Calculated properties

a learned potential (on structures that it relaxed and DFT didn't) predicts that YCu2Zn9 [I41/amd, tetragonal] (ion: Zn, by: vacancy, directions: 1) has a MLIP migration energy for vacancy-mediated Zn diffusion along the most favorable pathway of 0.48 eV.
a learned potential (on structures that it relaxed and DFT didn't) predicts that NbZn2Al [P4/mmm, tetragonal] (ion: Zn, by: vacancy, directions: 1) has a MLIP migration energy for vacancy-mediated Zn diffusion along the most favorable pathway of 1.06 eV.